Q: What does PBEsol give for the Si adatom on the Si/W-terminated (110) surface of C11b WSi2 (bulk-terminated surface) (remark: not checked against measurements; this ideal face wouldn't be stable in equilibrium; may not be converged with the cell's size)?
A: The effective formation energy (against the bulk, stoichiometric crystal at 300 °C) is -0.28 eV.

Task: estimate the RPBE result for the Ni vacancy on Al-terminated D513 Ni2Al3(10-11) (ideal cut, lowest-energy termination) (remark: not checked against measurements).
Answer: effective formation energy (against the bulk, stoichiometric crystal at 300 °C) 0.32 eV

Q: What does r2SCAN give for the Pd adatom on the Si-terminated (100) surface of MnP-type PdSi (bulk-terminated surface) (remark: not checked against measurements; its lowest form is Pd on Si's site plus Si adatom; a lower form of the defect may exist; may not be converged with the cell's size; another, rearranged cut of this plane is lower; this ideal face wouldn't be stable in equilibrium)?
A: The effective formation energy (against the bulk, stoichiometric crystal at 300 °C) is 0.35 eV.